Simulation summary

We ran r2SCAN+rVV10 on orthorhombic LaYO3(100) on top of cubic RbMnF3(110) and found that its W_sep is 1.86 J/m², its d_min (film–substrate) is 2.03 Å and its interface dipole is -0.68 eV.
When Ca(111) on Al-ended Ti2AlC(0001) (211 MAX structure) is calculated with r2SCAN+rVV10, the W_sep is 1.60 J/m², the work of adhesion (capped at twice the metal surface energy) is 1.12 J/m², the contact angle is 0 degrees and the interfacial distance is 2.51 Å.
We ran r2SCAN+rVV10 on P21/c Sr2B2O5(001) on F-43m TiPtSn(110) and found that its W_sep is 1.12 J/m², its d_min (film–substrate) is 1.90 Å and its interface dipole is -2.69 eV.
We ran r2SCAN+rVV10 on tetragonal TiSb2(110) on top of tetragonal Ti4O5(001) and found that its W_sep is 1.28 J/m², its d_min (film–substrate) is 2.65 Å and its work function of TiSb2 minus that of Ti4O5 is 2.55 eV.
We ran r2SCAN+rVV10 on Fd-3m ZrMo2(100) on P2/c YTaO4(001) (remark: this method failed a lab check: work of separation) and found that its W_sep is 2.45 J/m².
We ran r2SCAN+rVV10 on β-Mo2N(001) on top of 1T'-MoTe2(001) and found that its W_sep is 1.49 J/m², its d_min (film–substrate) is 2.67 Å and its work function of Mo2N minus that of MoTe2 is -1.17 eV.
When cubic Si(110) on top of cubic ScF3(100) is calculated with r2SCAN+rVV10, the W_sep is 0.96 J/m², the d_min (film–substrate) is 1.74 Å and the interface dipole is -0.08 eV.
When cubic Mg2Sn(111) on top of trigonal La2O3(0001) is calculated with r2SCAN+rVV10, the W_sep is 1.10 J/m², the d_min (film–substrate) is 2.01 Å and the interface dipole is 0.64 eV.
When Pt(001) on MoN-ended MoN(11−20) (δ-MoN structure) is calculated with r2SCAN+rVV10 (remark: this method failed its lab check), the W_sep is 4.07 J/m², the work of adhesion (capped at twice the metal surface energy) is 4.07 J/m² and the contact angle is 51 degrees.
We ran r2SCAN+rVV10 on hexagonal Al5C3N(0001) on top of rhombohedral Ba2NF(10-14) and found that its W_sep is 1.01 J/m², its d_min (film–substrate) is 1.88 Å and its interface dipole is 2.00 eV.
We ran r2SCAN+rVV10 on TiN(001) on Ti2N(111) and found that its W_sep is 2.78 J/m², its work of adhesion (capped at twice the metal surface energy) is 2.78 J/m², its contact angle is 56 degrees and its interfacial distance is 2.02 Å.
We ran r2SCAN+rVV10 on Sn(100) on Si-ended Ti3SiC2(0001) (312 MAX structure) and found that its W_sep is 1.42 J/m², its work of adhesion (capped at twice the metal surface energy) is 1.19 J/m², its contact angle is 0 degrees and its interfacial distance is 2.42 Å.
When hexagonal TaSi2(0001) on top of cubic Li2Se(111) is calculated with r2SCAN+rVV10 (remark: this method failed a lab check: work of separation), the W_sep is 0.72 J/m².
We ran r2SCAN+rVV10 on Sb(0001) on Sr-ended SrVO3(001) and found that its W_sep is 0.68 J/m², its work of adhesion (capped at twice the metal surface energy) is 0.60 J/m² and its contact angle is 0 degrees.
When α2-Ti3Al(0001) on top of rhombohedral Sb(0001) is calculated with r2SCAN+rVV10, the W_sep is 1.85 J/m², the d_min (film–substrate) is 2.67 Å and the work function of Ti3Al minus that of Sb is 0.10 eV.
We ran r2SCAN+rVV10 on orthorhombic SrRuO3(100) on top of CsCl-type ThTe(110) and found that its W_sep is 3.72 J/m², its d_min (film–substrate) is 2.19 Å and its work function of SrRuO3 minus that of ThTe is 2.37 eV.
We ran r2SCAN+rVV10 on monoclinic ZrS3(001) on top of half-Heusler HoNiSb(110) and found that its W_sep is 1.33 J/m², its d_min (film–substrate) is 2.23 Å and its interface dipole is 1.27 eV.
We ran r2SCAN+rVV10 on cubic Fe(110) on top of tetragonal InGaAs2(100) [zincblende (110)] (remark: this method failed a lab check: work of separation) and found that its W_sep is 2.47 J/m².
We ran r2SCAN+rVV10 on trigonal SiTe2(0001) on top of rutile CoF2(100) (remark: this method failed a lab check: work of separation) and found that its W_sep is 0.26 J/m².
When P63/mmc WSe2(0001) on Fm-3m SrF2(110) is calculated with r2SCAN+rVV10, the W_sep is 0.28 J/m², the d_min (film–substrate) is 3.18 Å and the interface dipole is 0.23 eV.
We ran r2SCAN+rVV10 on rhombohedral KLaO2(10-14) on top of chalcopyrite AgGaTe2(110) and found that its W_sep is 0.67 J/m², its d_min (film–substrate) is 1.84 Å and its interface dipole is -2.65 eV.
When Pm-3m VIr3(110) on R-3m RbErO2(10-14) is calculated with r2SCAN+rVV10 (remark: this method failed a lab check: work of separation), the W_sep is 1.63 J/m².
When P-3m1 CaMg2Sb2(0001) on P-421m BaS3(101) is calculated with r2SCAN+rVV10, the W_sep is 0.71 J/m², the d_min (film–substrate) is 2.47 Å and the interface dipole is 0.17 eV.
We ran r2SCAN+rVV10 on hexagonal V2AlC(0001) on top of orthorhombic BaGeO3(001) (remark: this method failed a lab check: work of separation) and found that its W_sep is 1.81 J/m².